MoSe6V2 (P-1, No. 2), tungsten at the molybdenum position (W_Mo), sublattice concentration 1/4; HSE06+D3(BJ); ΔE_sub: 0.4 eV
Ga7Te10 (R32), Pb substituting for Te (site 1 of 5), 1 in 20; HSE06 hybrid DFT (remark: doubtful: it includes the strain energy of another functional's geometry); ΔE_sub: 2.1 eV